Simulation summary

Q: What does HSE06 configuration-coordinate curves (equal parabolas), with PBE+U band edges corrected to HSE06 give for an impurity atom of mercury in the Al₁₄Ga₁₉In₃N₃₆ lattice?
A: The barrier to hole capture is 0.594 eV.

Q: What does DFT-PBEsol give for strontium zinc fluoride (Sr₂ZnF₆) in P2₁/c?
A: The density is 4.61 g/cm³.

Task: estimate the PBEsol result for SiO2: α-quartz with 1 O and 1 H added, in charge state +1, structure cfa04f.
Answer: energy from the start 0.32 eV

Task: estimate the DFT-PBE result for the (311) surface of YO in Fm-3m (remark: perhaps lowered by a distortion).
Answer: surface energy 0.88 J/m²